Calculated properties

Crystal  Symmetry  System  Functional  Result
Bi2Te3  -  free-standing 2D crystal  SevenNet-l3i5+D3(BJ) (machine-learned potential)  heat of formation -0.16 eV/atom
trigonal ScInB2N4  P3m1, no. 156  1 + 1 superlattice  SCAN  conduction-band effective mass 0.37 m_e